First-principles data

DFT-PBEsol run on Sr2LaF8 (Immm) finished: formation energy = -3.6 eV/atom
DFT-PBEsol run on TiRh2Co (C2/m, monoclinic) finished: longitudinal speed of sound in a polycrystal = 6.445 km/s, transverse speed of sound in a polycrystal = 3.565 km/s, elastic Debye temperature = 504.8 K
HISS+SOC run on HgZn4S2Te3 (010) surface (Cm, monoclinic), 6.2 Å film finished: calculated band gap = 2.7 eV
PBEsol+SOC run on Al, (0001) film, about 14 Å thick, with Ag for the outermost Al (remark: doubtful) finished: density of states within about 0.2 eV of the Fermi level = 0.486 states/eV per atom